Calculated properties

formula, symmetry, case, functional, remark, result
alpha-AlF3, -, Al-site Bi, r²SCAN, -, Bader charge of the Bi atom in charge state +2 3.08 e; Bader charge of the Bi atom in charge state +1 2.65 e; Bader charge of the Bi atom in charge state 0 2.34 e; Bader charge of the Bi atom in charge state -1 1.68 e; Bader charge of the Bi atom in charge state -2 1.03 e
Al7BN8, Cm, "point defect Bi_B, alloy with ordered site occupancies", r²SCAN, this charge state isn't settled, Bader charge of the Bi atom in charge state -4 -0.71 e